1. gaseous Cr(CO)3⁻, sextet, anion of: tricarbonylchromium: ωB97X-D3(BJ) (remark: a ground state's spin is unsure) Hirshfeld charge on the Cr atom 0.02 e, least positive Hirshfeld charge on one carbonyl ligand -0.35 e, most positive Hirshfeld charge on one carbonyl ligand -0.33 e, Hirshfeld spin population on the Cr atom 3.70, lowest Hirshfeld spin population on one carbonyl ligand 0.17, highest Hirshfeld spin population on one carbonyl ligand 0.56
2. gaseous CrOBr3, name: tribromooxochromium: ωB97X-D3(BJ) Hirshfeld charge on the Cr atom 0.53 e, Hirshfeld charge on the O atom -0.21 e, least positive Hirshfeld charge on one Br atom -0.12 e, most positive Hirshfeld charge on one Br atom -0.10 e, Hirshfeld spin population on the Cr atom 1.03, Hirshfeld spin population on the O atom -0.13
3. gaseous CrO2(NH2)2⁻, doublet, anion of: diamidodioxochromium: ωB97X-D3(BJ) Hirshfeld charge on the Cr atom 0.57 e, Hirshfeld charge on each O atom -0.49 e, Hirshfeld charge on each amido ligand -0.30 e, Hirshfeld spin population on the Cr atom 0.99, Hirshfeld spin population on each O atom -0.03, Hirshfeld spin population on each amido ligand 0.04
4. gaseous CrCl2, name: chromium dichloride: ωB97X-D3(BJ) Hirshfeld charge on the Cr atom 0.59 e, Hirshfeld charge on each Cl atom -0.29 e, Hirshfeld spin population on the Cr atom 3.89, Hirshfeld spin population on each Cl atom 0.06
5. gaseous CrO2H(OiPr)⁻, doublet, anion of: hydrido(isopropoxo)dioxochromium: ωB97X-D3(BJ) Hirshfeld charge on the Cr atom 0.52 e, Hirshfeld charge on each lone O on the central Cr -0.47 e, Hirshfeld charge on the lone H on the central Cr -0.16 e, Hirshfeld charge on the isopropoxo ligand -0.41 e, Hirshfeld spin population on the Cr atom 0.99, Hirshfeld spin population on each lone O on the central Cr -0.03
6. gaseous CrBr2, name: chromium dibromide: ωB97X-D3(BJ) Hirshfeld charge on the Cr atom 0.53 e, Hirshfeld charge on each Br atom -0.27 e, Hirshfeld spin population on the Cr atom 3.92, Hirshfeld spin population on each Br atom 0.04
7. gaseous CrO2HEt⁺, doublet, rearranged, cation of: ethylhydridodioxochromium: ωB97X-D3(BJ) Hirshfeld charge on the Cr atom 0.86 e, least positive Hirshfeld charge on one O atom -0.29 e, most positive Hirshfeld charge on one O atom -0.18 e, Hirshfeld spin population on the Cr atom 1.18, lowest Hirshfeld spin population on one O atom -0.13, highest Hirshfeld spin population on one O atom 0.01
8. gaseous CrCl3⁺, triplet, cation of: chromium trichloride: ωB97X-D3(BJ) Hirshfeld charge on the Cr atom 0.75 e, least positive Hirshfeld charge on one Cl atom 0.07 e, most positive Hirshfeld charge on one Cl atom 0.12 e, Hirshfeld spin population on the Cr atom 2.13, lowest Hirshfeld spin population on one Cl atom -0.13, highest Hirshfeld spin population on one Cl atom 0.00